Formula, Symmetry, Theory, Result
Au3Ge2P4, C2/c, DFT (r2SCAN), net magnetization 0.00 μB/atom
Ba2Ac2FeCrTi2O12, I-42d, DFT (r2SCAN), net magnetization 0.00 μB/atom
Pb₂₁IrV₆O₂₈(PO₄)₇, #146, r2SCAN+rVV10, heat of formation -2.00 eV per atom
AgVO₄, #2, r2SCAN+U, computed E_g (direct) 0.79 eV